Computed values

We ran optB88-vdW//r²SCAN+rVV10 on H2O adsorbed on a full inhibitor layer of butyltrihydroxysilane (bound by Si(nBu)(OH)3 + OH* → SiC4H11O3* + H2O; 4.2 per nm²) on amorphous HfO2 with 6.7 OH/nm² (lateral cell area: 1.19 nm²) (remark: r2SCAN+rVV10 missed its lab check on layers' densities and losses; one patch of a glass that a learned potential made; the reference surface relaxed to a lower form) and found that its non-dissociative adsorption energy (negative if bound) is -0.89 eV.

We ran transition-state theory on optB88-vdW//r²SCAN+rVV10 on MoOCl4 adsorbed on fluorine-terminated TiN(111) with fluorine on every site that the next nitrogen layer would occupy (lateral cell area: 0.93 nm²) (remark: not checked against measurements; includes a rearrangement of the surface) and found that its Arrhenius E_des for intact molecular desorption at 250 °C is 0.80 eV, its log10(k_des/s⁻¹) for molecular desorption at 150 °C is 8.2, its log10(k_des/s⁻¹) for molecular desorption at 250 °C is 10.1, its log10(k_des/s⁻¹) for molecular desorption at 350 °C is 11.3 and its log10(k_des/s⁻¹) for molecular desorption at 450 °C is 12.2.